Simulation summary

[PBEsol] vacancy-ordered double perovskite rubidium hexabromotitanate(IV), point defect In_Ti, 1 out of 4 (remark: doubtful): net spin moment of the cell = 0.483 μB, largest spin moment on one atom = 0.037 μB
[r2SCAN+D3(BJ)] zinc blende aluminium phosphide (F-43m), aluminum-site vanadium, 1 out of 27: net spin moment of the cell = 2 μB, largest spin moment on one atom = 1.790 μB
[r2SCAN+D4] Al5AsSb4 (I-4), neutral point defect H_i, 40-atom simulation cell: net spin moment of the cell = 1 μB, largest spin moment on one atom = 0.213 μB
[PBEsol] CaThI6 (R-3), neutral point defect Ca_Th, 32-atom simulation cell (remark: doubtful: the moment doesn't fit the electron count, so bands are partly filled on this k-mesh): net spin moment of the cell = 1.753 μB, largest spin moment on one atom = 0.162 μB
[LDA] AsP, point defect Ge_As in a sheet, 12.5% Ge doping: net spin moment of the cell = 1 μB, largest spin moment on one atom = 0.442 μB
[WC] magnesium silicide (Mg2Si) (Fm-3m), neutral point defect Vac_Si, 48-atom simulation cell: net spin moment of the cell = 0.000 μB, largest spin moment on one atom = 0.000 μB
[rVV10] WMo3S7Te (Pm), point defect Bi_Mo (site 2 of 3), 1 out of 12 (remark: doubtful: the moment doesn't fit the electron count, so bands are partly filled on this k-mesh): net spin moment of the cell = 0.569 μB, largest spin moment on one atom = 0.066 μB
[r2SCAN+rVV10] baddeleyite-type titania, point defect Mn_Ti, 1 out of 8: net spin moment of the cell = 3 μB, largest spin moment on one atom = 2.597 μB
[r2SCAN+D3(BJ)-ATM] AsNbO4 (Pc), point defect Cl_O (site 3 of 4), 1 out of 16: net spin moment of the cell = 1 μB, largest spin moment on one atom = 0.446 μB
[HSE06+D3(BJ)] TaMo4Se10 (P1), molybdenum-site vanadium (site 3 of 4), 1 out of 8: net spin moment of the cell = 1.005 μB, largest spin moment on one atom = 1.376 μB
[PBEsol] Ga2PAs (P-4m2), neutral point defect Vac_Ga (next to 4 P), 32-atom simulation cell (remark: doubtful): net spin moment of the cell = 0.001 μB, largest spin moment on one atom = 0.000 μB
[r2SCAN+D3(BJ)-ATM] α-copper(II) orthovanadate, point defect C_O (site 2 of 4), 1 out of 16: net spin moment of the cell = 3.998 μB, largest spin moment on one atom = 0.658 μB